Calculated properties

YGG (YGG) by r2SCAN meta-GGA → hydrogenic donor binding energy 38.55 meV, effective Bohr radius of a hydrogenic donor 14.8 Å, total (electronic + ionic) dielectric constant ε0 for screening of a point charge 12.5
sodium beryllate [P2₁/c] by r2SCAN meta-GGA → hydrogenic donor binding energy 188.12 meV, effective Bohr radius of a hydrogenic donor 5.4 Å, total (electronic + ionic) dielectric constant ε0 for screening of a point charge 7.8
ScGaO2(OH)2 [Pm] by r2SCAN meta-GGA → hydrogenic donor binding energy 72.52 meV, effective Bohr radius of a hydrogenic donor 7.6 Å, total (electronic + ionic) dielectric constant ε0 for screening of a point charge 13.0
NaBaAl4O6N [Pna21] by DFT (PBEsol) → hydrogenic donor binding energy 66.41 meV, effective Bohr radius of a hydrogenic donor 10.5 Å, total (electronic + ionic) dielectric constant ε0 for screening of a point charge 10.7
zinc borate phosphate [P6̄] by r2SCAN meta-GGA → hydrogenic donor binding energy 98.06 meV, effective Bohr radius of a hydrogenic donor 7.8 Å, total (electronic + ionic) dielectric constant ε0 for screening of a point charge 9.9
Ruddlesden-Popper Ba2SnO4 [I4/mmm] by r2SCAN meta-GGA → hydrogenic donor binding energy 26.26 meV, effective Bohr radius of a hydrogenic donor 15.9 Å, total (electronic + ionic) dielectric constant ε0 for screening of a point charge 17.1
SrBa₂TeO₆ [C2/m] by r2SCAN meta-GGA → hydrogenic donor binding energy 40.58 meV, effective Bohr radius of a hydrogenic donor 11.1 Å, total (electronic + ionic) dielectric constant ε0 for screening of a point charge 16.1
δ-aluminum oxide hydroxide [Pmn2₁] by r2SCAN meta-GGA → hydrogenic donor binding energy 84.87 meV, effective Bohr radius of a hydrogenic donor 9.2 Å, total (electronic + ionic) dielectric constant ε0 for screening of a point charge 9.2
indium oxide chloride [Pmmn] by r2SCAN meta-GGA → hydrogenic donor binding energy 153.24 meV, effective Bohr radius of a hydrogenic donor 7.5 Å, total (electronic + ionic) dielectric constant ε0 for screening of a point charge 6.6
gallium oxide hydroxide [R3m] by r2SCAN meta-GGA → hydrogenic donor binding energy 81.53 meV, effective Bohr radius of a hydrogenic donor 10.4 Å, total (electronic + ionic) dielectric constant ε0 for screening of a point charge 8.5
monoclinic AlGaO₃ by r2SCAN meta-GGA → hydrogenic donor binding energy 68.15 meV, effective Bohr radius of a hydrogenic donor 11.1 Å, total (electronic + ionic) dielectric constant ε0 for screening of a point charge 9.5
SnSr₃Se₄ [R3̄m] by r²SCAN+rVV10 → hydrogenic donor binding energy 8.15 meV, effective Bohr radius of a hydrogenic donor 30.0 Å, total (electronic + ionic) dielectric constant ε0 for screening of a point charge 30.2